Formula  System  Theory  Remark  NH binding energy (positive = bound) vs. the free radical, charge state 0 before and after [eV]  E_bind (> 0 for bound) with respect to free NH•, EF at VBM(In0.5Ga0.5As) [eV]  Binding energy of NH relative to the free radical (positive = bound), Fermi energy at the In0.5Ga0.5As gap centre [eV]  Eb (positive = bound) vs. free NH radical, EF = E_CBM of In0.5Ga0.5As [eV]
O vacancy with added NH near the interface of Al2O3 on cation-terminated In0.5Ga0.5As(001)  interface 1 (cation-terminated upper (001) face of In0.5Ga0.5As under Al2O3), 0.1 Å into In0.5Ga0.5As  HISS  one site in one model; includes a wider rearrangement of the stack; not checked against measurements  4.23  4.23  4.23  4.23